Computed values

[transition-state theory on ωB97M-V//r2SCAN+rVV10] OH-terminated amorphous SiO2 (4.1 OH nm⁻²), reaction [C6H4N3]* + HfCp(NMe2)3 → NMe2* + [C6H4N3]Hf(C5H5)(NMe2)2 (HfCp(NMe2)3 = (cyclopentadienyl)tris(dimethylamido)hafnium) at a full inhibitor layer of benzotriazole (bound by benzotriazole + OH* → C6H4N3* + H2O; 2.1 per nm²), less one molecule per cell,, in-plane cell area 1.45 nm², pressure of the gas 10 Pa (remark: not checked against measurements; an unconfirmed saddle; one patch of a glass that a learned potential made; the reference layer relaxed to a lower form; the slab has a lower form; with estimated vibrations): lg(r_net / s⁻¹) per site, competing pathways excluded, T = 150 °C = -0.1, lg(r_net / s⁻¹) per site, competing pathways excluded, T = 250 °C = -1.1, lg(r_net / s⁻¹) per site, competing pathways excluded, T = 350 °C = -1.7